Calculated properties

r2SCAN meta-GGA run on Co (No. 191) finished: net moment = 1.75 μB per atom [measured: Co (P63/mmc): saturation moment per atom = 1.716 μB]